When Hf₃Zr₂TiC₃N₃ (P31m) is calculated with PET-OMAD-S (machine-learned potential), the ΔEf is -1.31 eV/atom.
When Mg3Ru2 (P4132) is calculated with PET-MAD-S 1.6 (machine-learned potential), the ΔEf is -0.15 eV/atom.
We ran DFT (PBEsol) on PbFe₂S₃ (Cmcm) and found that its ΔEf is -0.41 eV/atom.
When In₃AlGaP₅ (Cm) is calculated with r2SCAN meta-GGA (remark: doubtful: it includes the strain energy of another functional's geometry), the ΔEf is -0.47 eV/atom.
When HfZr₃Si₄Se₂S₂ (I4mm) is calculated with r2SCAN meta-GGA, the ΔEf is -1.25 eV/atom.
We ran PBE+D3 on SiSeS (I2₁2₁2₁) (remark: doubtful: it includes the strain energy of another functional's geometry) and found that its ΔEf is -0.57 eV/atom.
When AgCuSn (I4/mmm) is calculated with DFT (PBEsol), the ΔEf is 0.01 eV/atom.
We ran DFT-LDA on SnGeSi₂O₈ (P1) (remark: doubtful: it includes the strain energy of another functional's geometry) and found that its ΔEf is -2.35 eV/atom.